First-principles data

Crystal	Case	Theory	Remark	log10 of the reaction rate per free site in s⁻¹ from the gas at 1 Torr and 400 °C	log10 of the reaction rate per free site in s⁻¹ from the gas at 1 Torr and 600 °C	log10 of the reaction rate per free site in s⁻¹ from the gas at 1 Torr and 800 °C	log10 of the reaction rate per free site in s⁻¹ from the gas at 1 Torr and 1000 °C	lg(k/s⁻¹), adsorbed state → TS, at 400 °C	lg(k/s⁻¹), adsorbed state → TS, at 600 °C
Cl-covered Si(001)-2×1, strained by +3.0% in its plane	reaction SiCl2(g) + Cl* → SiCl3* (insertion in a surface bond) at a surface Si atom, 2.51 nm² cell	transition-state theory on rev-vdW-DF2//r2SCAN+rVV10	not checked against measurements	0.1	0.5	0.7	0.9	9.3	9.8